compound  symmetry  case  method  result
CuMg2GaS4  I-42m  -  r²SCAN+rVV10  magnetic moment 0.0 μB/atom
Hf3InC  Pm-3m  -  DFT-r2SCAN  density 12.07 g/cm3; cohesive energy Ec 6.36 eV per atom; density of states at the Fermi level 0.409 per eV per atom
Cu2S2Se2SiZn  C2, #5  -  DFT-HSE06  calculated bandgap energy 2.1 eV
BeGeP2  I-42d  -  r²SCAN+rVV10  density 3.44 g/cm3; decomposition energy (negative if stable) -41 meV per atom; cohesive energy Ec 4.10 eV per atom
rubidium strontium bromide RbSrBr3  Cmcm, #63  -  AFQMC on cohesion (with the RPA's size correction)  AFQMC cohesive energy 3.631 eV per atom; fraction of the cohesive energy due to electron correlation 23 %
B2BaF8  C2/m, #12  -  DFT-HSE06  calculated smallest valence-to-conduction band separation at the same k-point 10.65 eV
CuHgTe2  I-42d  (116) surface  r²SCAN+rVV10  E_surf 0.4 J/m2
MnIr3  P63/mmc  -  DFT-r2SCAN  magnetic moment 0.0 μB/atom
Mg6O8Si  Fm-3m, #225  -  DFT-r2SCAN  volume 10 Å^3/atom
Hg2Zn2TeSe3  C2  -  HSE06 with spin-orbit coupling  calculated bandgap energy 0.8 eV
strontium cadmium arsenide SrCd2As2  P-3m1, #164  -  DFT-r2SCAN  high-frequency dielectric constant ε∞ (r2SCAN) 11.26
copper molybdenum oxide Cu3Mo2O9  P-1, #2  -  DFT-r2SCAN  calculated smallest valence-to-conduction band separation at the same k-point 1.26 eV
FeGa2O4  Imma  -  PBEsol+DMFT at 600 K  proportion of states on the magnetic ions at that gap's poorer edge 0.00 %
titanium molybdenum nitride TiMoN2  P6_3/mmc, #194  -  DFT-r2SCAN  volume 10 Å^3/atom
magnesium arsenide MgAs2  Pna2_1, #33  -  diffusion Monte Carlo on cohesion (with LDA's fixed nodes)  atomisation energy per atom calculated with diffusion QMC 2.84 eV per atom
lithium barium antimonide Li4BaSb2  R-3m, #166  -  r²SCAN+rVV10  volume 25 Å^3/atom